Computed values

formula	system	method	remark	result
Si(100)-(2×1), with one NH2 and one H on each dimer, and every NH2 on the same side of the row	F atom (bonded to Si of the surface; one of 2 alike) of reacted XeF2 (split into Xe (with no bond to the surface) and 2 × F (on Si)), coverage 0.85 per nm²	r²SCAN on r²SCAN+rVV10 geometries	other products may be lower	ground-state Bader charge of F -0.86 e; atoms-in-molecules (AIM) charge on F with the core vacancy present and its charge counted -0.05 e; adsorbate's uptake of Bader electrons in response to core ionisation (overstates the charge transfer) 0.20
isolated Fe atom adsorbed at the B-type ledge of Ru(0001) (triangular microfacet geometry)	-	transition-state theory on PBEsol	the same calculation in r2SCAN+rVV10 missed its lab check on barriers	periphery-diffusion hopping rate per path along the foot of the step at 25 °C 3000 s⁻¹; periphery-diffusion hopping rate per path along the foot of the step at 100 °C 190000 s⁻¹; periphery-diffusion hopping rate per path along the foot of the step at 250 °C 2.1e+07 s⁻¹; periphery-diffusion hopping rate per path along the foot of the step at 400 °C 2.8e+08 s⁻¹
Ti(N(CH₃)₂)4 + SiH₂Cl₂ → TiH(N(CH₃)₂)3 + SiHCl₂N(CH₃)₂ (gas phase)	-	ωB97M-V//ωB97X-D3(BJ)	-	Eckart transmission coefficient for the highest-energy transition state at 100 °C 1; Eckart transmission coefficient for the highest-energy transition state at 200 °C 1; Eckart transmission coefficient for the highest-energy transition state at 300 °C 1; Eckart transmission coefficient for the highest-energy transition state at 400 °C 1
F adsorbed on clean HfN(100), coverage 2.5 nm⁻²	0.81 nm² surface cell	r²SCAN+rVV10	from a provisional projection	mean F-Hf ICOHP for added fluorine bonded to 1 Hf -6.87 eV; average F–Hf ICOBI of added F atoms coordinated to 1 Hf 0.78